Crystal & Space group & Case & expt. & Method & Work function [eV] \\
\hline
Cu2Sb-type dimanganese arsenide & - & (001) surface plane, 19.0 Å slab & - & r2SCAN & 3.76 \\
intermetallic Mn2ZnAl & P4/mmm & (110) surface plane, 7.7 Å slab & - & PBEsol & 4.44 \\
vanadium monoselenide & - & (11-20) film, thickness ≈ 7 Å, P substituted for the outermost Se & - & PBE & 4.83 \\
InBi & F-43m & (110) surface, 14.5 Å film & - & PBE & 4.13 \\
Nb2CN & Imm2 & (100) surface plane, 7.4 Å slab & - & PBEsol & 4.01 \\
Cu2Al3 & - & (0001) film, about 10 Å thick, with Ta for the outermost Al & - & PBEsol & 3.79 \\
intermetallic Ag2In & R3m & (11-20) surface plane, 9.1 Å slab & - & PBE & 3.93 \\
Zr2NbN3 & P-3m1 & (10-10) surface, 8.4 Å film & - & PBE & 3.72 \\
LaNi2Ge2 (lanthanum nickel germanide) & I4/mmm & (100) surface plane, 4.2 Å slab & - & r2SCAN & 3.88 \\
tetragonal yttrium dicarbide & - & (100) surface plane, 7.2 Å slab & - & LDA & 3.68 \\
ordered Mo0.5W0.5Te2 & - & sheet & - & revPBE & 4.44 \\
rutile VO2 & P42/mnm & (001) surface, 4.3 Å film & VO2 (P21/c): work function = 4.81 eV & PBE & 4.93 \\
gold dioxide & I4_1/amd & (001) surface plane, 7.1 Å slab & - & r2SCAN & 6.61 \\
marcasite-type nickel diantimonide & - & (010) surface plane, 15.9 Å slab & - & LDA & 4.63 \\
ordered Hf0.5Ti0.5N & P4/mmm & (110) surface plane, 4.4 Å slab & - & PBEsol & 2.69 \\
FeB-type TiSi & Pnma & (100) surface, 13.1 Å film & - & PBE & 2.95 \\
TiVGe4 (titanium vanadium germanide) & F222 & (110) surface plane, 8.5 Å slab & - & PBEsol & 4.09 \\
ordered InP0.5Sb0.5 & R-3m & (11-20) surface plane, 6.0 Å slab & - & PBE & 4.10 \\